- perovskite SrTiO3/BaTiO3 (111) superlattice, 2 and 2 cation planes in turn, stress-free, space group Cm, pseudocubic axes a ≤ b ≤ c: PBEsol (remark: not checked against measurements) lattice constant a 3.939 Å, lattice constant b 3.940 Å, lattice constant c 3.945 Å, volume per formula unit 61.23 Å³, mean bond angle at the anions that join octahedra 173.8 degrees, largest deviation of a cell angle from 90° 0.2 degrees
- Gd- and Nb-codoped o-ZrO2 (Pca2₁), Gd at 3.12% and Nb at 3.12% of the cation sublattice, zero stress, one Zr30GdNbO64 special quasirandom structure (SQS): LDA (remark: not checked against measurements) lattice constant a 5.218 Å, lattice constant b 5.023 Å, lattice constant c 5.038 Å
- rock-salt phase of MgO, I4/mmm phase in a (001) film epitaxially constrained to the NbN lattice, pseudocubic setting with a ≤ b: PBEsol (remark: not checked against measurements) lattice constant a 4.381 Å, lattice constant b 4.381 Å, lattice constant c 4.117 Å, volume per formula unit 19.76 Å³
- RP-phase Ca2ZrO4, Pbca, epitaxial (001) film, biaxial strain -2%, axes a ≤ b referred to the ideal Ruddlesden-Popper cell: LDA (remark: not checked against measurements) lattice constant a 3.925 Å, lattice constant b 3.925 Å, lattice constant c 11.867 Å, volume per formula unit 91.43 Å³, mean bond angle at the anions that join octahedra 144.4 degrees